First-principles data

We ran r²SCAN on an O atom (neighbours Ga at 1.89 Å (which has 4 O), Zn at 1.92 Å (4 O), Zn at 2.12 Å (4 O), In at 2.29 Å (4 O); 3.18 Å from the defect) at an O vacancy (charge +1; the missing O was bonded to 2 In and 1 Zn; nearest metals Zn at 1.9 Å, In at 2.2 Å, In at 2.5 Å, Zn at 2.8 Å and Zn at 3.1 Å) in a-InGaZnO4 cooled at a rate of 270 × 10¹² K/s (remark: not checked against measurements; a learned potential made the glass; this form is never the stable one in HSE06) and found that its ¹⁷O Fermi contact term is -84.0 MHz, its smallest-magnitude ¹⁷O A-tensor principal component is -72.0 MHz, its intermediate-magnitude principal value of the ¹⁷O hyperfine tensor is -72.0 MHz and its principal ¹⁷O HFCC (largest in magnitude) is -109 MHz.